Computed values

* Al monovacancy on the Al termination of D022-type Al3Ta(001), ideal cut, lowest-energy termination: PBEsol (remark: not checked against measurements; this ideal face wouldn't be stable in equilibrium) effective formation energy (against the bulk, stoichiometric crystal at 300 °C) 0.03 eV
* Ni2 Si1 [Pnma, orthorhombic], Si vacancy: PBEsol (remark: the same calculation in r2SCAN missed its lab check on diffusion in compounds) effective formation energy (stoichiometric crystal at 300 °C) 1.13 eV